DFT results

Calculations on the recoil ejection of H from the surface of F- and NH-containing amorphous Si3N4 after atomic rearrangement (kick along the outward normal to the H atom, which has 1 H-N bond to the surface and is outermost, 1.16 nm² cell at 0 K, one trajectory after a recoil of 5.804 eV) with r2SCAN molecular dynamics (remark: a learned potential made the glass) yield a peak restoring force on H of 5.29 eV/Å, an outward normal displacement of H at peak force of 0.62 Å, a polar angle of the outgoing velocity as the H comes free of 50 °, a lateral translational energy of H upon detachment from the surface of 0.39 eV, a slab kinetic energy as the H atom clears the surface of 0.08 eV and a maximum atomic displacement in the slab as the H atom clears the surface of 0.13 Å.